NaNbS3 (R-3, no. 148) was studied in SevenNet-0+D3(BJ) (machine-learned potential), where its formation energy equals -1.03 eV per atom.

Mo4WRu3 (I4/mmm, no. 139) was studied in SCAN, where its formation energy equals 0.24 eV per atom.

Within hybrid DFT (HSE06), Be4Te3O (P-43m, no. 215) (remark: doubtful: it includes the strain energy of another functional's geometry) is found to have a formation energy of -0.66 eV per atom.

Y3GaO (Pm-3m, no. 221) was studied in MS2, where its formation energy equals -1.50 eV per atom.

MgPbHg2S4 (I-42m, no. 121) was studied in PET-OMAD-S (machine-learned potential), where its formation energy equals -0.51 eV per atom.

Within MS0, La3Hg2 (I4/mmm, no. 139) is found to have a formation energy of -0.53 eV per atom.

ScCuSSe (C2/m, no. 12) was studied in SevenNet-l3i5+D3(BJ) (machine-learned potential), where its formation energy equals -1.25 eV per atom.

Within WC, HfPb2GeO8 (Cmmm, no. 65) (remark: doubtful: it includes the strain energy of another functional's geometry) is found to have a formation energy of -1.63 eV per atom.